{"formula": "amorphous form of InGaZnO₄", "case": "O atom (neighbours Ga at 1.88 Å (which has 4 O), Zn at 1.99 Å (4 O), Zn at 2.11 Å (4 O), In at 2.26 Å (5 O); 1.75 Å from the defect) at an O vacancy (charge +2; the missing O was bonded to 1 In and 2 Zn; nearest metals In at 2.2 Å, Zn at 2.4 Å, Zn at 2.5 Å, Ga at 2.7 Å and Ga at 2.8 Å), broadened by 1 eV, energy scale aligned to the experimental peak of ZnO", "xc": "r2SCAN with a full core hole", "remark": "such values missed their lab check; a learned potential made the glass", "E_onset (O K-edge, σ = 0.25 Mb) [eV]": 532.22, "spectral centroid Ec of the oxygen K-edge absorption in the range 528 to 548 eV [eV]": 538.56, "energy of the 1st of 2 peaks in the oxygen K-edge X-ray absorption spectrum [eV]": 534.2, "E_peak (O K-edge XAS, 2nd of 2 peaks) [eV]": 544.3}